First-principles data

We ran scalar-relativistic MP2 on the isolated neutral C–In diatomic system (head-on approach along the lowest potential curve found, at the stated c.m. energy) (remark: not checked against measurements) and found that its distance of closest approach at 1 eV is 1.608 Å, its distance of closest approach at 3 eV is 1.507 Å, its distance of closest approach at 10 eV is 1.328 Å, its distance of closest approach at 30 eV is 1.102 Å, its distance of closest approach at 100 eV is 0.840 Å and its distance of closest approach at 300 eV is 0.630 Å.
We ran scalar-relativistic Hartree-Fock on the isolated neutral K–Ge diatomic system (head-on approach along the lowest potential curve found, at the stated c.m. energy) (remark: not checked against measurements) and found that its distance of closest approach at 1000 eV is 0.523 Å and its distance of closest approach at 3000 eV is 0.3516 Å.
When the isolated neutral K–Sc diatomic system (head-on approach along the lowest potential curve found, at the stated c.m. energy) is calculated with scalar-relativistic ωB97M-V (remark: not checked against measurements), the distance of closest approach at 1 eV is 2.391 Å, the distance of closest approach at 3 eV is 1.997 Å, the distance of closest approach at 10 eV is 1.632 Å, the distance of closest approach at 30 eV is 1.312 Å, the distance of closest approach at 100 eV is 0.969 Å and the distance of closest approach at 300 eV is 0.722 Å.
We ran scalar-relativistic ωB97M-V on the isolated neutral Kr–Sr diatomic system (head-on approach along the lowest potential curve found, at the stated c.m. energy) (remark: not checked against measurements) and found that its distance of closest approach at 1000 eV is 0.629 Å and its distance of closest approach at 3000 eV is 0.4468 Å.
We ran scalar-relativistic LDA on the isolated neutral Be–Br diatomic system (head-on approach along the lowest potential curve found, at the stated c.m. energy) (remark: not checked against measurements) and found that its distance of closest approach at 1000 eV is 0.3254 Å and its distance of closest approach at 3000 eV is 0.1928 Å.
When the isolated neutral Sr–Ta diatomic system (head-on approach along the lowest potential curve found, at the stated c.m. energy) is calculated with scalar-relativistic PBE0 (remark: not checked against measurements; lacks spin-orbit coupling, which matters here), the distance of closest approach at 1 eV is 2.207 Å, the distance of closest approach at 3 eV is 2.004 Å, the distance of closest approach at 10 eV is 1.734 Å, the distance of closest approach at 30 eV is 1.476 Å and the distance of closest approach at 100 eV is 1.187 Å.
When the isolated neutral Te–Pt diatomic system (head-on approach along the lowest potential curve found, at the stated c.m. energy) is calculated with scalar-relativistic LDA (remark: not checked against measurements), the distance of closest approach at 300 eV is 1.015 Å, the distance of closest approach at 1000 eV is 0.763 Å and the distance of closest approach at 3000 eV is 0.563 Å.
When the isolated neutral Ge–La diatomic system (head-on approach along the lowest potential curve found, at the stated c.m. energy) is calculated with scalar-relativistic r2SCAN (remark: not checked against measurements), the distance of closest approach at 1000 eV is 0.666 Å and the distance of closest approach at 3000 eV is 0.4716 Å.
We ran scalar-relativistic PBE0 on the isolated neutral He–Kr diatomic system (head-on approach along the lowest potential curve found, at the stated c.m. energy) (remark: the same calculation in r2SCAN missed its lab check on noble gases' repulsion below 80 eV) and found that its distance of closest approach at 1000 eV is 0.2413 Å and its distance of closest approach at 3000 eV is 0.1377 Å.
We ran scalar-relativistic MP2 on an isolated pair of neutral V and W atoms (lowest electronic state found, head-on collision, by centre-of-mass energy) (remark: not checked against measurements; lacks spin-orbit coupling, which matters here; far from CCSD(T), as second order isn't enough) and found that its distance of closest approach at 1 eV is 1.425 Å, its distance of closest approach at 3 eV is 1.401 Å, its distance of closest approach at 10 eV is 1.335 Å and its distance of closest approach at 30 eV is 1.217 Å.
We ran scalar-relativistic PBE0 on an isolated pair of neutral Fe and Xe atoms (lowest electronic state found, head-on collision, by centre-of-mass energy) (remark: not checked against measurements) and found that its distance of closest approach at 1 eV is 2.373 Å, its distance of closest approach at 3 eV is 2.033 Å, its distance of closest approach at 10 eV is 1.698 Å, its distance of closest approach at 30 eV is 1.411 Å, its distance of closest approach at 100 eV is 1.112 Å and its distance of closest approach at 300 eV is 0.869 Å.
When the isolated neutral Ag–Hg diatomic system (head-on approach along the lowest potential curve found, at the stated c.m. energy) is calculated with scalar-relativistic LDA (remark: not checked against measurements), the distance of closest approach at 1000 eV is 0.753 Å and the distance of closest approach at 3000 eV is 0.554 Å.